DFT results

According to r2SCAN, PdZr2H2 in I4/mmm has an EFG Vzz (Zr) of -1.46 ×10²¹ V/m², a quadrupole asymmetry parameter for zirconium of 0.00, a Zr quadrupolar coupling constant CQ (absolute value) of 6.22 MHz, a highest Zr NQR frequency of 1.87 MHz, an EFG Vzz (Pd) of -4.49 ×10²¹ V/m² and a quadrupole asymmetry parameter for palladium of 0.00.
According to GW (G0W0 from r²SCAN), NaBN2H6 in P21/c has a calculated electronic band gap of 7.75 eV.